DFT results

low-density amorphous InGaZnO4 (4.75 g/cm³), Zn atom (bonded to 4 O; 2.75 Å from the defect) at an O vacancy holding one H (charge -1; as H on metal; the missing O was bonded to 1 In and 2 Ga; nearest metals Ga at 1.6 Å, Ga at 1.8 Å, In at 2.3 Å, Zn at 3.2 Å and Zn at 3.2 Å) | LAK on r²SCAN geometries (remark: such values missed their lab check; a learned potential made the glass; metals trap two of the electrons, and in HSE06 such forms are almost never as stable as charge +1) | quadrupole coupling C_Q of ⁶⁷Zn 22.5 MHz